We ran DFT-r2SCAN on RhPtAs (F-43m) and found that its density of states at the Fermi level with spin-orbit coupling is 0.62 per eV per atom.
When Co₂Ni₃Pt (R3̄m) is calculated with DFT-r2SCAN, the density of states at the Fermi level with spin-orbit coupling is 1.01 per eV per atom and the cohesive energy with SOC is 4.73 eV per atom.
We ran DFT-r2SCAN on Ce₃Pt₄ (R3̄) and found that its density of states at the Fermi level with spin-orbit coupling is 1.21 per eV per atom.
We ran DFT-r2SCAN on Sr₂Pd₄CuSn₃ (P4̄m2) and found that its density of states at the Fermi level with spin-orbit coupling is 0.47 per eV per atom.